Compound & Case & Functional & Remark & Result \\
\hline
anatase TiO$_2$(001) fluorinated with 4.7 terminal F nm⁻², with 1.6 O nm⁻² each exchanged for 2 F & surface unit cell of 1.28 nm² & r²SCAN+rVV10 & a rebuilt layer, which a real surface needn't reach; from a provisional projection & avg. ICOHP (Ti–O back bonds, intact), before modification, surface Ti binding 1 added F -3.84 eV; ICOHP_avg,after of retained Ti–O back bonds for surface Ti coordinated by 1 added F -3.67 eV \\
rearranged, otherwise clean β-Ga$_2$O$_3$(010) slab with HCl adsorbed at an areal density of 15.3 nm⁻² & surface unit cell of 1.37 nm² & r²SCAN+rVV10 & a rebuilt layer, which a real surface needn't reach; from a provisional projection & avg. ICOHP (Ga–O back bonds, intact), before modification, surface Ga binding 1 added Cl -5.10 eV \\
hydroxylated bixbyite Y2O3(111), with 3.1 bridging OH per nm², after replacing 1.0 OH per nm² by Br & 1.94 nm² cell & r²SCAN+rVV10 & from a provisional projection & avg. ICOHP (Y–O back bonds, intact), before modification, surface Y binding 1 added Br -3.66 eV; ICOHP_avg,after of retained Y–O back bonds for surface Y coordinated by 1 added Br -3.74 eV \\
initially clean m-WO$_3$(001) with an adsorbed HCl density of 3.7 × 10¹⁴ cm⁻² & surface unit cell of 1.08 nm² & r²SCAN+rVV10 & from a provisional projection & avg. ICOHP (W–O back bonds, intact), before modification, surface W binding 1 added Cl -7.78 eV; ICOHP_avg,after of retained W–O back bonds for surface W coordinated by 1 added Cl -7.23 eV \\
structurally rearranged, initially clean (001) face of monoclinic ZrO$_2$ that has adsorbed 8.4 HCl molecules per square nanometer & surface unit cell of 1.07 nm² & r²SCAN+rVV10 & a rebuilt layer, which a real surface needn't reach; from a provisional projection & mean pre-modification ICOHP of the unbroken back bonds to O for a lifted surface Zr atom that binds 4 added Cl -6.47 eV; ICOHP_avg of retained Zr–O back bonds following the modification step (lifted surface Zr coordinated by 4 introduced Cl) -3.63 eV \\